Simulation summary

1. CuZn2ScSe4 (I-42m): DFT-LDA (remark: without LO-TO splitting) ω_max(Γ) 293 cm⁻¹
2. HfMoSi (P3m1): PET-OMAD-S (machine-learned potential) (remark: without LO-TO splitting) ω_max(Γ) 424 cm⁻¹
3. Ga2BAsSb2 (P3m1): PET-MAD-S 1.6 (machine-learned potential) (remark: without LO-TO splitting) ω_max(Γ) 592 cm⁻¹
4. LiAg2Al2 (P4/nmm): PET-OMAD-S (machine-learned potential) (remark: without LO-TO splitting) ω_max(Γ) 323 cm⁻¹
5. Ba2PbSnO6 (P4/mmm): SevenNet-0 (machine-learned potential) (remark: without LO-TO splitting) ω_max(Γ) 640 cm⁻¹
6. DyCeFe2Si2 (P4mm): PET-OMat-S (machine-learned potential) (remark: without LO-TO splitting) ω_max(Γ) 378 cm⁻¹
7. NaAuO2 (C2/m): MACE-MPA-0 (machine-learned potential) (remark: without LO-TO splitting) ω_max(Γ) 538 cm⁻¹
8. PbNbAsO6 (P312): MACE-MPA-0 (machine-learned potential) (remark: without LO-TO splitting) ω_max(Γ) 690 cm⁻¹
9. PbLaAlO4 (I4mm): SevenNet-0 (machine-learned potential) (remark: without LO-TO splitting) ω_max(Γ) 602 cm⁻¹
10. PdBr2, sheet: DFT (PBE) (remark: without LO-TO splitting) ω_max(Γ) 157 cm⁻¹
11. BaSi (Cmcm): DFT (PBE) (remark: without LO-TO splitting) ω_max(Γ) 319 cm⁻¹
12. InScO3 (C2/m): SevenNet-0 (machine-learned potential) (remark: without LO-TO splitting) ω_max(Γ) 621 cm⁻¹